First-principles data

wurtzite ZnO (P63mc), Al on Zn's site next to Cu on Zn's site, charge +1, spin 1/2, about Cs symmetry, nucleus: Cu with 4 O at 1.92 to 2.18 Å, part of the defect and with the most spin | HSE06 (remark: transition-metal guests' couplings missed their lab check; the orbital term is left out, and may be large) | axial ⁶³Cu hyperfine coupling b (A∥ = a + 2b) -288 MHz
alpha-alumina (No. 167), Cu_i-Zn_Al complex, charge +1, spin 1/2, about C1 symmetry, nucleus: Cu with 6 O at 1.95 to 2.09 Å, 1 Zn at 2.18 Å and 1 Al at 2.28 Å, part of the defect and with the most spin | PBEsol on HSE06 geometries (remark: transition-metal guests' couplings missed their lab check; the orbital term is left out, and may be large) | axial ⁶³Cu hyperfine coupling b (A∥ = a + 2b) -219 MHz